Computed values

interstitial O atom in the vicinity of the a-HfO2/a-SiO2 interface, 5.0 Å inward from interface 1 in amorphous SiO2, bonded to 1 O + 1 Si at q = 0 and to 2 Si at q = -2
functional: HISS
remark: one site in one model; the same calculation in HSE06 missed its lab check
Fermi level above the amorphous HfO2 VBM at which charge states 0 and -2 have equal formation energy: 4.15 eV

interstitial O near the interface of amorphous HfO2 on amorphous Al2O3, 4.4 Å into the amorphous HfO2 from interface 2, bonded to 1 Hf + 2 O at charge +2, bonded to 3 Hf at charge -2
functional: r2SCAN
remark: one site in one model; one charge is only metastable; the glass itself may hold the carrier; the same calculation in HSE06 missed its lab check
Fermi level above the amorphous HfO2 VBM at which charge states +1 and 0 have equal formation energy: -0.06 eV